Computed values

| crystal | case | theory | remark | result |
|---|---|---|---|---|
| an N vacancy with added O near the interface of Si3N4 on the polar faces of GaN | 1.5 Å into the amorphous Si3N4 from interface 1, the Ga face, (0001), of GaN against Si3N4 | HSE | one site in one model; the defect moves or rebonds away from this site; this method missed its lab check | transition level above valence band of GaN (+1/-1) 2.62 eV |
| a Ga vacancy near the interface of SiO2 on the polar faces of GaN | 0.6 Å into the GaN from interface 1, the Ga face, (0001), of GaN against SiO2, at a site bonded to 3 N + 1 O | HSE | one site in one model; a metastable level; a nearby site is lower; a lower state of another sort isn't counted; includes a wider rearrangement of the stack; the carrier is trapped on other atoms nearby; this method missed its lab check | transition level above valence band of GaN (0/-1) 2.95 eV; transition level below conduction band of GaN (0/-1) 0.27 eV; transition level above valence band of amorphous SiO2 (0/-1) 3.98 eV; transition level below conduction band of amorphous SiO2 (0/-1) 3.49 eV |